Q: What does HSE06 ΔSCF on r2SCAN geometries give for Al on Hf's site next to interstitial Cu in monoclinic HfO2 (space group P21/c) (charge 0, atom: Al with 5 O at 1.79 to 2.04 Å and 1 Cu at 2.42 Å, part of the defect) (remark: such values missed their lab check, which had only other elements)?
A: The core-level Al 2p binding-energy shift (relative to Al on Hf's site at charge -1) is 0.01 eV.

Task: estimate the HSE06 on r2SCAN geometries result for an O atom (bonded to 3 Ga; 3.63 Å from the defect) at an O vacancy holding two H (charge +2; as one H on metal and a hydroxyl; the missing O was bonded to 3 Ga; nearest metals Ga at 1.9 Å, Ga at 2.3 Å, Ga at 2.5 Å, Ga at 2.7 Å and Ga at 2.9 Å) in amorphous Ga2O3 (a-Ga2O3) (remark: such values missed their lab check; a learned potential made the glass).
Answer: quadrupole coupling C_Q of ¹⁷O 6.08 MHz

Q: What does a mean-field microkinetic model on r2SCAN+rVV10//rev-vdW-DF2 (worse than guessing on published processes) give for CoSi2 grown by thermal ALD on Co/Si-terminated CoSi2(110) with sequential pulses of Co(Me-AMD)2 and then Si2H6 (doses: 10 Pa for 2 s then 100 Pa for 10 s, with 5 s purges, Me-amd: N,N'-dimethylacetamidinate) (remark: this model missed its lab check; the model has no sink for the precursor's carbon, so any that stays limits growth; the precursor may be bound too weakly, as this method favours another spin; no growth of CoSi2, with solid Si3N4 favoured; that may be false, as this functional puts deposition too far uphill)?
A: The net Co growth per cycle (100 °C) is 0.00 atoms/nm² and the net Si growth per cycle (100 °C) is 0.00 atoms/nm².

Q: What does r2SCAN+rVV10 give for the band of the rock of CH2 bonded to C and Zn (mixed with the motion of the slab's own bonds; one mode per cell) at the reacting site after the step O-SiMe3* + ZnEt2 → O-ZnEt* + SiMe3Et (earlier: SiMe3(NMe2) binds at O-H and loses NMe2 as HNMe2) on α-cristobalite SiO2(101) with 4.9 single silanols per nm² (1.6 nm² cell) (remark: not checked against measurements; the product may have lower forms; less sure, as it couples to atoms that were held)?
A: The infrared intensity (per cell, field normal to the surface) is 4.4 km/mol.

Q: What does r2SCAN meta-GGA give for the recoil ejection of SiBr3(SiH) from the surface of HBr-modified Si(100) (6.8 HBr nm⁻² added to the bare p(2×2) buckled-dimer surface) (1.18 nm² cell, 0 K, initial velocity along the outward normal given to the whole SiBr3(SiH) unit, which is anchored by 2 Si-Si bonds and whose Si sits 3.10 Å below the top atom) (remark: on a coarse k-mesh that may miss the band edges)?
A: The calculated band gap of the slab (before the kick) is 1.80 eV.

Task: estimate the r2SCAN meta-GGA result for N on O's site next to a vacancy of O in rutile GeO2 (space group P42/mnm) (charge +4, C1 but nearly Cs symmetry, atom: the defect's N, with 1 O and 2 Ge as neighbours).
Answer: on-site force constant (stiffest axis, with all other atoms held) 47.0 eV/Å², on-site force constant (middle axis, with all other atoms held) 41.5 eV/Å² and on-site force constant (softest axis, with all other atoms held) 2.40 eV/Å²

Task: estimate the optB88-vdW//rev-vdW-DF2 result for atomic Al adsorbed on Al-terminated RuAl(100) precovered with 14.9 Al per nm² (A = 1.61 nm²) (remark: the same calculation in rev-vdW-DF2 missed its lab check on clean surfaces; the layer is metastable; the clean surface's cell may differ in width).
Answer: change in adsorption energy from the clean surface (positive if weaker) -0.73 eV

Q: What does LAK on r2SCAN geometries give for Zr-substituted GaAs (F-43m, Ga-site dopant fraction 6.25%, dopant concentration 1.4×10²¹ cm⁻³) (periodic neutral impurities, r2SCAN lattice of the undoped host, spin-orbit coupling neglected) (remark: not checked against measurements)?
A: The dopant scattering potential for electrons (rms matrix element times cell volume, between states 1.11 Å⁻¹ apart and 0.41 eV from the band edge) is 68 eV Å³.